We ran r²SCAN on HSE06 geometries on vanadium (V, which isn't a vacancy) on Si's site in alpha-quartz SiO2 in P3221 (charge -1, spin 1, about C2 symmetry, nucleus: O with 2 Si at 1.60 to 1.63 Å, 3.56 Å from the atom with the most spin, mean of 4 alike) (remark: in a test radical the isotropic part was over 25% off the all-electron value) and found that its ¹⁷O A_iso is -0.37 MHz and its ¹⁷O axial hyperfine parameter b with A∥ = a + 2b is -0.21 MHz.
When Cu on Ga's site in beta-Ga2O3 in C2/m (charge +1, spin 3/2, on the Ga site with 6 O at a mean 2.00 Å, about Cs symmetry, nucleus: O with 3 Ga at 1.88 to 2.10 Å and 1 Cu at 1.94 Å, 1.94 Å from the atom with the most spin) is calculated with DD-PBE0 on HSE06 geometries, the ¹⁷O A_iso is -20.0 MHz, the ¹⁷O axial hyperfine parameter b with A∥ = a + 2b is -11.8 MHz, the eQV_zz/h at the ¹⁷O nucleus is 2.90 MHz and the atomic spin population (Voronoi partitioning) is 0.198 electrons.
We ran HSE06 hybrid DFT on a Si vacancy in HfSiO₄ in No. 141 (charge -3, spin 1/2, about Cs symmetry, nucleus: O with 2 Hf at 1.91 to 1.97 Å, 2.6 Å from the atom with the most spin) (remark: this charge is never the stable one) and found that its ¹⁷O A_iso is -7.14 MHz, its ¹⁷O axial hyperfine parameter b with A∥ = a + 2b is -3.07 MHz, its eQV_zz/h at the ¹⁷O nucleus is 2.11 MHz, its quadrupolar asymmetry parameter ηQ is 0.04, its atomic spin population (Voronoi partitioning) is 0.014 electrons and its s-projected spin magnetization within the atom's PAW sphere is 0.001 electrons.
When a C substitutional on O in rock salt MgO (charge +3, spin 1/2, about Cs symmetry, nucleus: O with 6 Mg at 1.99 to 2.15 Å, 3.94 Å from the atom with the most spin, mean of 2 alike) is calculated with r²SCAN on HSE06 geometries (remark: this charge is never the stable one; in a test radical the isotropic part was over 25% off the all-electron value), the ¹⁷O A_iso is -1.15 MHz and the ¹⁷O axial hyperfine parameter b with A∥ = a + 2b is -0.49 MHz.
We ran r²SCAN on HSE06 geometries on a Cu substitutional on Ti in rutile TiO₂ (charge 0, spin 3/2, about C1 symmetry, nucleus: O with 1 Cu at 1.97 Å and 2 Ti at 2.14 to 2.17 Å, 1.97 Å from the atom with the most spin) (remark: a lower, rearranged state exists; in a test radical the isotropic part was over 25% off the all-electron value) and found that its ¹⁷O A_iso is -47.7 MHz and its ¹⁷O axial hyperfine parameter b with A∥ = a + 2b is -35.0 MHz.
When N on O's site in HfO2 in Pca21 (charge 0, spin 1/2, on the O site with 3 Hf at a mean 2.10 Å, about C1 symmetry, nucleus: O with 4 Hf at 2.13 to 2.24 Å, 2.78 Å from the atom with the most spin) is calculated with DD-PBE0 on HSE06 geometries (remark: the electron may be partly the host's own), the ¹⁷O A_iso is -10.5 MHz, the ¹⁷O axial hyperfine parameter b with A∥ = a + 2b is -4.27 MHz, the eQV_zz/h at the ¹⁷O nucleus is -1.55 MHz and the atomic spin population (Voronoi partitioning) is 0.025 electrons.
We ran DD-PBE0 on HSE06 geometries on interstitial H in HfZrO4 in Pc (polar orthorhombic phase, Hf and Zr in alternate (001) planes, charge 0, spin 1/2, about C1 symmetry, nucleus: O with 1 H at 1.01 Å, 2 Hf at 2.14 to 2.31 Å and 1 Zr at 2.27 Å, 3.39 Å from the atom with the most spin) (remark: this charge is never the stable one) and found that its ¹⁷O A_iso is -83.6 MHz, its ¹⁷O axial hyperfine parameter b with A∥ = a + 2b is -10.8 MHz, its eQV_zz/h at the ¹⁷O nucleus is -5.82 MHz and its atomic spin population (Voronoi partitioning) is 0.067 electrons.
We ran HSE06 hybrid DFT on the Ga-N pair (Ga_Zn–N_O) in ZnGaInO₄ in No. 10 (Ga and Zn ordered in rows, charge +1, spin 1/2, on the O site with 2 Ga and 2 Zn at a mean 2.03 Å, about Cs symmetry, nucleus: O with 2 Ga at 1.89 to 2.17 Å and 2 Zn at 1.96 to 1.99 Å, 2.79 Å from the atom with the most spin, mean of 2 alike) and found that its ¹⁷O A_iso is -11.3 MHz, its ¹⁷O axial hyperfine parameter b with A∥ = a + 2b is -5.53 MHz, its atomic spin population (Voronoi partitioning) is 0.029 electrons, its s-projected spin magnetization within the atom's PAW sphere is 0.002 electrons and its l = 1 component of the spin population in the atom's PAW sphere is 0.026 electrons.
We ran DD-PBE0 on HSE06 geometries on a Mg substitutional on Sn in cassiterite (SnO₂) (charge 0, spin 1, about C2v symmetry, nucleus: O with 2 Sn at 2.03 Å and 1 Mg at 2.07 Å, 2.89 Å from the atom with the most spin, mean of 2 alike) and found that its ¹⁷O A_iso is -3.77 MHz, its ¹⁷O axial hyperfine parameter b with A∥ = a + 2b is -2.64 MHz, its eQV_zz/h at the ¹⁷O nucleus is 5.55 MHz and its atomic spin population (Voronoi partitioning) is 0.040 electrons.
We ran HSE06 hybrid DFT on a vacancy of Zn in wurtzite ZnO in P63mc (charge 0, spin 1, about Cs symmetry, nucleus: O with 3 Zn at 1.89 to 1.90 Å, 3.52 Å from the atom with the most spin) and found that its ¹⁷O A_iso is -2.67 MHz, its ¹⁷O axial hyperfine parameter b with A∥ = a + 2b is -2.56 MHz, its eQV_zz/h at the ¹⁷O nucleus is 3.38 MHz, its quadrupolar asymmetry parameter ηQ is 0.07, its atomic spin population (Voronoi partitioning) is 0.035 electrons and its s-projected spin magnetization within the atom's PAW sphere is 0.001 electrons.
We ran r²SCAN on HSE06 geometries on interstitial F next to interstitial H in monoclinic ZrO2 in P21/c (charge +1, spin 1/2, about C1 symmetry, nucleus: O with 1 F at 2.14 Å, 3 Zr at 2.19 to 2.23 Å and 1 O at 2.25 Å, with the most spin) (remark: in a test radical the isotropic part was over 25% off the all-electron value) and found that its ¹⁷O A_iso is -103 MHz and its ¹⁷O axial hyperfine parameter b with A∥ = a + 2b is -110 MHz.
We ran DD-PBE0 on HSE06 geometries on an Al vacancy in theta-Al₂O₃ in No. 12 (charge -2, spin 1/2, on the Al site with 4 O at a mean 1.77 Å, about Cs symmetry, nucleus: O with 2 Al at 1.89 to 1.90 Å, with the most spin) and found that its ¹⁷O A_iso is -53.5 MHz, its ¹⁷O axial hyperfine parameter b with A∥ = a + 2b is -135 MHz, its eQV_zz/h at the ¹⁷O nucleus is -15.8 MHz and its atomic spin population (Voronoi partitioning) is 0.919 electrons.
When an Al substitutional on Ti in tetragonal TiSrO₃ in No. 140 (charge +1, spin 1, about C1 symmetry, nucleus: O with 2 Ti at 1.96 Å and 2 Sr at 2.62 to 2.71 Å, 2.71 Å from the atom with the most spin, mean of 2 alike) is calculated with HSE06 hybrid DFT (remark: some of the distortion may be the host's own), the ¹⁷O A_iso is -4.80 MHz, the ¹⁷O axial hyperfine parameter b with A∥ = a + 2b is -5.14 MHz, the eQV_zz/h at the ¹⁷O nucleus is -1.59 MHz, the quadrupolar asymmetry parameter ηQ is 0.82, the atomic spin population (Voronoi partitioning) is 0.059 electrons and the s-projected spin magnetization within the atom's PAW sphere is 0.002 electrons.
When the B-H pair (B_Si–Hᵢ) in sinoite (Si₂N₂O) (charge -1, spin 1/2, about C1 symmetry, nucleus: O with 2 Si at 1.62 Å, 2.49 Å from the atom with the most spin) is calculated with r²SCAN on HSE06 geometries (remark: this charge is never the stable one; in a test radical the isotropic part was over 25% off the all-electron value), the ¹⁷O A_iso is -16.0 MHz and the ¹⁷O axial hyperfine parameter b with A∥ = a + 2b is -3.52 MHz.